We ran r²SCAN+SOC on the (1 0 0) face of Ba1 Cu1 Pd1 Sb2 (space group P4/nmm) (9.3 Å film) and found that its surface energy is 0.68 J/m².
When Mo_Nb (next to 4 Ge, 4 Nb, 4 Ni and 1 Si) in ordered NbNiGe0.5Si0.5 (space group P4mm) (1 in 8) is calculated with HSE06, the substitution energy is 0.84 eV.